Calculated properties

EuPd₂P₂ [I4/mmm, no. 139], (001)-oriented surface, top layer P, then Eu
functional: r²SCAN
WF: 4.19 eV

HfZrO4 [Pc], Si on Hf's site next to interstitial H, an ordered alloy
functional: HSE06
E_b for Si_Hf⁰ + Hᵢ⁺ → (Si_Hf–Hᵢ)⁺ (> 0 is attractive): 0.75 eV
E_b for Si_Hf⁰ + Hᵢ⁻ → (Si_Hf–Hᵢ)⁻ (> 0 is attractive): 1.54 eV

OsSbS [P21/c], (100) surface, ending in Sb over Os, from the bulk band edges
functional: HSE06
VBM depth below vacuum: 5.20 eV

diamond-cubic germanium [Fd3̄m, no. 227], substitutional W atom, in the growth regime where the defect forms most readily
functional: r²SCAN with HSE06 band edges
remark: further charges may be stable
formation energy at the VBM for charge state 0: 3.46 eV
formation energy at the VBM for charge state -1: 4.10 eV
formation energy at the VBM for charge state -2: 5.16 eV
formation energy at the VBM for charge state -3: 6.36 eV
formation energy at the VBM for charge state -4: 7.20 eV

Sr₄Cu₂O₇ [P2₁/c, no. 14], Y incorporated on the Sr sublattice, Wyckoff 4e, x = 0.29, y = 0.22, z = 0.21, equilibrated with the competing phases the compound would decompose into
functional: r²SCAN with HSE06 band edges
remark: further charges may be stable
formation energy at the VBM for charge state +1: -0.96 eV

CaSiP₂ [I4̄2d, no. 122], (001)-oriented surface, top layer a half layer of P, then CaSi, from the bulk band edges
functional: HSE06
EA: 3.03 eV

InNb₃O₉ [P2₁, no. 4], (001)-oriented surface, top layer 2 O, then In, O and O, from the bulk band edges
functional: r²SCAN
EA: 4.40 eV

InGaZnO4 [P2/m], vacancy of Zn next to a vacancy of Zn, an ordered alloy
functional: HSE06
remark: v_Zn–v_Zn can rearrange into a lower defect
M_tot (q = -1): 1 μB
M_tot (q = -3): 1 μB

NaCdAs [Pnma, no. 62], Mg incorporated on the Na sublattice, in the growth regime where the defect forms most readily
functional: r²SCAN with HSE06 band edges
formation energy at the VBM for charge state +1: 0.25 eV
formation energy at the VBM for charge state 0: 0.48 eV

Ni(AsF₆)₂ [P1̄, no. 2]
functional: r²SCAN+U+rVV10
exfoliation energy per unit area: 15.5 meV/Å^2
energy per atom required to isolate a layer from the bulk: 23 meV/atom
monolayer ionization potential: 10.77 eV
monolayer electron affinity χ: 5.64 eV

K₃AlP₂ [P1̄, no. 2], antisite Al on the P sublattice, Wyckoff position 2i (0.5, 0.83, 0.32)
functional: r²SCAN+rVV10 with HSE06 band edges
E_ZPL (hole capture, initial charge -1): 0.81 eV
reorganization energy for hole capture by the q = -1 defect: 0.30 eV
average phonon energy ⟨ħω⟩ for hole trapping at a defect of charge -1: 30 meV
lower limit on the Huang–Rhys factor for hole capture by a center of charge -1: 10.0
classical nonradiative hole-trapping barrier (defect charge -1 before capture): 0.21 eV
peak emission energy E_em for hole capture at charge -1 (if radiative): 0.51 eV

Cd2ZnS3 [Imm2], Zn vacancy
functional: r²SCAN with HSE06 band edges
remark: further charges may be stable
ZPL of the conduction-band-to-defect transition (initial charge state -1): 1.19 eV
relaxation energy E_rel (electron capture, initial charge -1): 0.51 eV
mean phonon energy E_ph for capture of an electron by the -1 charge state: 19 meV
lower bound on the Huang–Rhys factor S for electron capture in charge state -1: 26.1
classical electron capture barrier ΔE_b (initial charge -1): 0.23 eV
PL band maximum ħω_max for radiative capture of a CBM electron in charge state -1: 0.68 eV